Computed values

- cubic cobalt monosilicide (P213, #198), Fe replacing Si: RPBE (remark: not checked against measurements) formation energy relative to that of Fe's most stable site (extreme Co-rich limit, where a native defect costs no energy) 0.00 eV, formation energy relative to that of Fe's most stable site (extreme Si-rich limit, where a native defect costs no energy) 2.81 eV, formation energy relative to that of Fe's most stable site (chemical potentials midway between their two extremes) 1.08 eV
- cubic cobalt disilicide (Fm-3m, #225), interstitial Fe atom: r2SCAN (remark: not checked against measurements) formation energy relative to that of Fe's most stable site (extreme Co-rich limit, where a native defect costs no energy) 0.00 eV, formation energy relative to that of Fe's most stable site (extreme Si-rich limit, where a native defect costs no energy) 0.21 eV, formation energy relative to that of Fe's most stable site (chemical potentials midway between their two extremes) 0.00 eV
- tetragonal molybdenum disilicide (I4/mmm, #139), Fe replacing Mo: r2SCAN (remark: not checked against measurements) formation energy relative to that of Fe's most stable site (extreme Mo-rich limit, where a native defect costs no energy) 3.47 eV, formation energy relative to that of Fe's most stable site (extreme Si-rich limit, where a native defect costs no energy) 0.00 eV, formation energy relative to that of Fe's most stable site (chemical potentials midway between their two extremes) 0.00 eV
- cubic ruthenium aluminide (Pm-3m, #221), Fe replacing Ru: RPBE (remark: not checked against measurements) formation energy relative to that of Fe's most stable site (extreme Ru-rich limit, where a native defect costs no energy) 1.26 eV, formation energy relative to that of Fe's most stable site (extreme Al-rich limit, where a native defect costs no energy) 0.00 eV, formation energy relative to that of Fe's most stable site (chemical potentials midway between their two extremes) 0.22 eV